According to r²SCAN-D4//ωB97X-D3(BJ), gaseous OsBr3⁺ (triplet, cation of: osmium tribromide) has an electronic energy of the quintet relative to the triplet of 0.41 eV.
According to ωB97M-V//ωB97X-D3(BJ), gaseous Ta(SH)2⁻ (triplet, anion of: bis(sulfanyl)tantalum) (remark: a ground state's spin is unsure) has an electronic energy of the quintet relative to the triplet of 0.54 eV.
According to ωB97M-V//ωB97X-D3(BJ), gaseous TaI2⁻ (triplet, anion of: tantalum diiodide) (remark: a ground state's spin is unsure) has an electronic energy of the quintet relative to the triplet of 0.35 eV.
According to PBE0-D3(BJ)//ωB97X-D3(BJ), gaseous RhOBr (name: bromooxorhodium) has an electronic energy of the quintet relative to the triplet of 0.43 eV.
At the B2GP-PLYP-D3(BJ)//ωB97X-D3(BJ) level, gaseous W(O)H⁻ (triplet, anion of: hydridooxotungsten) (remark: spin-contaminated) shows an electronic energy of the quintet relative to the triplet of 0.35 eV.
At the B2GP-PLYP-D3(BJ)//ωB97X-D3(BJ) level, gaseous MoH(CO)2⁺ (triplet, cation of: dicarbonylhydridomolybdenum) (remark: a ground state's spin is unsure) shows an electronic energy of the quintet relative to the triplet of 0.14 eV.
According to r²SCAN-D4//ωB97X-D3(BJ), gaseous NbS⁻ (triplet, anion of: niobium monosulfide) (remark: a ground state's spin is unsure) has an electronic energy of the quintet relative to the triplet of -0.02 eV.
At the B2GP-PLYP-D3(BJ)//ωB97X-D3(BJ) level, gaseous RhCl(NH2)⁺ (triplet, cation of: amidochlororhodium) shows an electronic energy of the quintet relative to the triplet of 0.39 eV.
At the r²SCAN-D4//ωB97X-D3(BJ) level, gaseous Ru(O2CH)⁺ (triplet, cation of: (formato)ruthenium) shows an electronic energy of the quintet relative to the triplet of 0.19 eV.
According to r²SCAN-D4//ωB97X-D3(BJ), gaseous IrCl(NH2)⁺ (triplet, cation of: amidochloroiridium) has an electronic energy of the quintet relative to the triplet of 0.53 eV.
At the B2GP-PLYP-D3(BJ)//ωB97X-D3(BJ) level, gaseous MoMe(CO)2⁺ (triplet, cation of: dicarbonyl(methyl)molybdenum) shows an electronic energy of the quintet relative to the triplet of 0.35 eV.
According to B2GP-PLYP-D3(BJ)//ωB97X-D3(BJ), gaseous Mn(EtCp)2⁺ (triplet, cation of: bis(ethylcyclopentadienyl)manganese) has an electronic energy of the quintet relative to the triplet of 0.83 eV.
At the ωB97M-V//ωB97X-D3(BJ) level, gaseous ReMe3 (name: trimethylrhenium) shows an electronic energy of the quintet relative to the triplet of 0.40 eV.
According to PBE0-D3(BJ)//ωB97X-D3(BJ), gaseous Zr(MeCp)⁻ (triplet, anion of: (methylcyclopentadienyl)zirconium) has an electronic energy of the quintet relative to the triplet of 0.20 eV.
According to ωB97M-V//ωB97X-D3(BJ), gaseous CrCp2 (name: bis(cyclopentadienyl)chromium) has an electronic energy of the quintet relative to the triplet of 0.19 eV.
At the B2GP-PLYP-D3(BJ)//ωB97X-D3(BJ) level, gaseous Ta(SH) (name: (sulfanyl)tantalum) (remark: a ground state's spin is unsure; spin-contaminated) shows an electronic energy of the quintet relative to the triplet of 0.22 eV.